Ti5Ca3SbO12 (space group #8), close pair by DFT (r2SCAN) → lattice parameter along the a axis 9.902 Å, cell length b 9.351 Å, unit-cell parameter c 10.30 Å, d_min(Sb–Sb) 3.024 Å
gupeiite (Fe3Si), Mn incorporated on the Si sublattice, 1 in 8 by DFT (PBEsol) → lattice parameter along the a axis 5.532 Å, average bond length at the dopant site (8 nearest neighbors) 2.391 Å, relative variation of the volume per atom 0.217 %
Ti3VC2P2 (space group P3m1) by DFT (r2SCAN) → lattice parameter along the a axis 3.153 Å, unit-cell parameter c 11.29 Å
intermetallic YbOs2 (space group #194), Ca incorporated on the Yb sublattice, 1 in 12 by DFT (r2SCAN) → lattice parameter along the a axis 5.272 Å, unit-cell parameter c 8.697 Å, average bond length at the dopant site (16 nearest neighbors) 3.141 Å, relative variation of the volume per atom 0.131 %
Al6In2As3Sb5 (space group #160), Si incorporated on the Sb sublattice (site 5 of 5), 1 in 15 by DFT (r2SCAN) → lattice parameter along the a axis 4.282 Å, unit-cell parameter c 84.58 Å, average bond length at the dopant site (4 nearest neighbors) 2.451 Å, relative variation of the volume per atom -1.090 %
intermetallic MnAu5Cu (space group #123) by DFT (PBEsol) → lattice parameter along the a axis 4.074 Å, unit-cell parameter c 7.013 Å
Hg4S2SeTe (space group #25) by DFT (r2SCAN) → lattice parameter along the a axis 4.351 Å, cell length b 8.701 Å, unit-cell parameter c 6.152 Å
magnesium beryllium tin phosphide MgBeSn2P4 (space group #82) by hybrid DFT (HSE06) → lattice parameter along the a axis 5.591 Å, unit-cell parameter c 11.31 Å, ρ_calc 3.706 g/cm^3, average nearest-neighbor distance ⟨d_NN⟩ 2.323 Å, mean Sn–neighbor distance (4 nearest neighbors) 2.518 Å
titanium tin carbide Ti3SnC (space group #63) by DFT (r2SCAN) → lattice parameter along the a axis 3.173 Å, cell length b 11.41 Å, unit-cell parameter c 8.518 Å
InGaSe3 (space group P21/m) by rVV10 → lattice parameter along the a axis 6.960 Å, cell length b 3.971 Å, unit-cell parameter c 10.63 Å, ρ_calc 4.952 g/cm^3, average nearest-neighbor distance ⟨d_NN⟩ 2.524 Å, conventional unit-cell parameter β 105.8 deg
scandium indium hafnium nitride ScIn2Hf4N7 (space group #12), Pb incorporated on the In sublattice, 1 in 4 by DFT (r2SCAN) → lattice parameter along the a axis 14.19 Å, cell length b 3.238 Å, unit-cell parameter c 8.030 Å, average bond length at the dopant site (6 nearest neighbors) 2.501 Å, relative variation of the volume per atom 2.994 %
Au5In2 (space group C2/c) by DFT (PBEsol) → lattice parameter along the a axis 13.14 Å, cell length b 5.136 Å, unit-cell parameter c 7.553 Å, ρ_calc 15.89 g/cm^3, average nearest-neighbor distance ⟨d_NN⟩ 2.860 Å, conventional unit-cell parameter β 95.19 deg
half-Heusler ZnLiAs by DFT (r2SCAN) → lattice parameter along the a axis 5.905 Å [experiment: a = 5.924 Å (fluorite)]
niobium sulfide NbS (space group #156) by DFT (r2SCAN) → lattice parameter along the a axis 3.300 Å, unit-cell parameter c 3.315 Å
Ge2As2Te5 (space group #164) by r2SCAN+rVV10 → lattice parameter along the a axis 4.111 Å, unit-cell parameter c 16.90 Å [experiment: a = 4.084, c = 17.01 Å (trigonal)]
Al3B4N6As (space group #160), Ge incorporated on the B sublattice (site 1 of 4), 6.25% Ge by DFT (r2SCAN) → lattice parameter along the a axis 2.958 Å, unit-cell parameter c 50.85 Å, mean distance between the dopant and the closest atom 1.888 Å, relative variation of the volume per atom 2.365 %
calcium iridium platinum silicide Ca2Ir3PtSi4 (space group #21), Fe incorporated on the Ir sublattice (4-fold site), 1 in 9 by DFT (r2SCAN) → lattice parameter along the a axis 5.742 Å, cell length b 5.755 Å, unit-cell parameter c 10.11 Å, average bond length at the dopant site (4 nearest neighbors) 2.356 Å, relative variation of the volume per atom -0.722 %
Na4BrI3 (space group Pm-3m) by DFT (r2SCAN) → lattice parameter along the a axis 6.346 Å
intermetallic Rh7Pt5 (space group #12), Au incorporated on the Pt sublattice (next to 3 Pt and 9 Rh), 6.67% Au by DFT (r2SCAN) → lattice parameter along the a axis 11.61 Å, cell length b 3.851 Å, unit-cell parameter c 8.665 Å, average bond length at the dopant site (12 nearest neighbors) 2.757 Å, relative variation of the volume per atom 0.412 %
AsSe2 (space group #12) by HSE06+D3 → lattice parameter along the a axis 14.99 Å, cell length b 3.829 Å, unit-cell parameter c 5.713 Å, ρ_calc 4.989 g/cm^3, average nearest-neighbor distance ⟨d_NN⟩ 2.363 Å, conventional unit-cell parameter β 109.0 deg
barium calcium tin oxide BaCaSn2O6 (space group #31), N incorporated on the O sublattice (site 1 of 4), 1 in 24 by DFT (PBEsol) → lattice parameter along the a axis 8.078 Å, cell length b 5.786 Å, unit-cell parameter c 5.723 Å, average bond length at the dopant site (2 nearest neighbors) 2.095 Å, relative variation of the volume per atom 0.533 %
AgGaP2Se6 (space group P-31c), Cd substituting for Ga, 1 in 4 by r2SCAN+D3(BJ) → lattice parameter along the a axis 6.383 Å, unit-cell parameter c 13.36 Å, average bond length at the dopant site (6 nearest neighbors) 2.806 Å, relative variation of the volume per atom 0.557 %
HgAg2GeSTe3 (space group #8) by DFT (r2SCAN) → lattice parameter along the a axis 8.910 Å, cell length b 8.817 Å, unit-cell parameter c 7.466 Å
intermetallic Ti4Nb3Pd (space group #47) by DFT (r2SCAN) → lattice parameter along the a axis 3.231 Å, cell length b 4.565 Å, unit-cell parameter c 9.111 Å